Ba2PCl (space group No. 166), +3% biaxial strain in the (10-10) plane, other dimensions held
functional: PBEsol
remark: without LO-TO splitting
top zone-centre optical mode: 215 cm^-1

TaNbRu2Co2 (space group No. 44), -1% uniaxial strain along [010]
functional: MACE-MPA-0 (machine-learned potential)
strain-induced change in total energy: 1.043 meV per atom
uniaxial tensile stress (negative in compression): -2.316 GPa

Ba2TiO4 (space group No. 139), on the lattice of Ba2HfO4
functional: PBE
remark: without LO-TO splitting
top zone-centre optical mode: 493 cm^-1

SrCa3Cr4O12 (space group Pm)
functional: PBE+U
unit cell dimension a: 5.419 angstrom
unit-cell parameter b: 7.573 angstrom
cell parameter along the c axis: 5.420 angstrom
cell angle beta (conventional cell): 90.10 °

CoNiPBr (space group P3m1)
functional: PET-OMat-S (machine-learned potential)
heat of formation: 0.02 eV/atom

AgBaF3 (space group Pm-3m)
functional: PET-MAD-S 1.6 (machine-learned potential)
heat of formation: -2.66 eV/atom

WMo2ReS8 (space group No. 25), -1.5% uniaxial strain along [001]
functional: PBE+D3(BJ)
maximum distance from W to its first-shell neighbors: 2.403 angstrom
avg. transverse strain εT: 0.269 %

hexagonal VB2
functional: PET-MAD-S 1.6 (machine-learned potential)
G_VRH: 239.6 GPa
E_Hill: 540.5 GPa
elastic stiffness constant C11: 622.0 GPa
elastic stiffness constant C12: 106.0 GPa
elastic stiffness constant C13: 55.70 GPa
elastic stiffness constant C33: 517.4 GPa
experimental value: Young's modulus 510 GPa

2H-SnS2 (space group P-3m1)
functional: BLYP+D3(BJ)
remark: doubtful: it relaxed to a cell whose proportions differ from the given one's by over 8%
average volume per atom: 22.5 Å3/atom

antiperovskite Li3OBr (space group Pm-3m)
functional: PBEsol
lowest zone-center optical phonon frequency (negative if imaginary): 164.1 cm^-1

MgSiO3 (space group R3c)
functional: MACE-MPA-0 (machine-learned potential)
elastic stiffness constant C44: 120.3 GPa
Poisson's ratio from the Hill-averaged bulk and shear moduli: 0.243
longitudinal wave velocity of the polycrystalline aggregate: 10.12 km s⁻¹
polycrystalline shear wave velocity: 5.893 km s⁻¹
θD from the mean sound velocity: 948.0 K
experimental value: MgSiO3 (enstatite, Pbca): Debye temperature 731 K (298 K, from elastic constants, from room-temperature elastic moduli); MgSiO3 (orthorhombic): Poisson's ratio 0.216 (single crystal, 298 K, Hill average from single-crystal elastic constants, Brillouin scattering); MgSiO3 (perovskite, Pnma): longitudinal speed of sound 11.04 km/s (298 K, Brillouin scattering), transverse speed of sound 6.58 km/s (298 K)

SrZnS2 (space group R-3m)
functional: MACE-MPA-0 (machine-learned potential)
elastic stiffness constant C11: 70.58 GPa
elastic stiffness constant C12: 80.39 GPa
elastic stiffness constant C13: 40.97 GPa
elastic stiffness constant C33: 106.2 GPa
elastic stiffness constant C44: 16.75 GPa

Fe2PtNi (space group P2/m)
functional: LDA
magnetic moment per atom: 1.51 Bohr magnetons per atom

Li4Mg2SiSn (space group No. 35)
functional: PBEsol
average volume per atom: 17.3 Å3/atom

Al8As7Sb (space group No. 6)
functional: LDA
effective mass of electrons: 0.14 mₑ

W2MoSi6 (space group No. 21), -3% biaxial strain in the (010) plane
functional: HSE03
remark: doubtful: the step to a band edge, which was taken from another method's bands, may not hold here
calculated electronic band gap: 0.00 eV